Formula; Theory; new Pt–I bond length in the first product [Å]; Mayer's bond order for the new platinum-iodine bond in the first-listed product; Hirshfeld charge of Pt in the first product [e]; new Al–F bond length in the second product [Å]; Mayer bond order of the second product's new aluminum–fluorine bond; Hirshfeld atomic charge of Al in the second reaction product [e]
gas-phase ligand-exchange reaction PtF6 + AlI3 → PtF5I + AlFI2; ωB97X-D3(BJ); 2.60; 0.60; 0.81; 1.64; 1.14; 0.50